Calculated properties

AlMe3 adsorbed on bare Si(100), with buckled dimers (p(2×2)), coverage 0.85 per nm², reacted: split into AlC2H6 (on Si) and CH3 (on Si), 1 Al-C bond opened
functional: r²SCAN+rVV10
remark: this method missed its lab check
reactive adsorption energy (against half a free Al2Me6 molecule): -2.28 eV

AlCl3 on unpassivated, bare Ta(110), coverage 0.81 per nm², reacted: split into Al (on Ta) and 3 × Cl (on Ta), 3 Al-Cl bonds opened
functional: vdW-DF2
remark: the same calculation in r2SCAN+rVV10 missed its lab check
reactive adsorption energy (against half a free Al2Cl6 molecule): -2.63 eV